Calculated properties

crystal  symmetry  functional  current spin polarization (I_maj − I_min)/(I_maj + I_min) [%]  lowest plasma frequency ω_p along any direction [eV]  maximum plasma frequency over all directions [eV]  product of bulk resistivity and electron mean free path [10⁻¹⁶ Ω m²]  ρ × λ (best axis) [10⁻¹⁶ Ω m²]  resistivity–mean free path product along the least favorable axis [10⁻¹⁶ Ω m²]
VCoRu3Al3  R-3m  DFT (r2SCAN)  0.00  3.96  3.97  13.8  13.5  14.4
LaCu2Si  P63/mmc  DFT (r2SCAN)  -10  3.40  4.52  17.3  15.9  21.0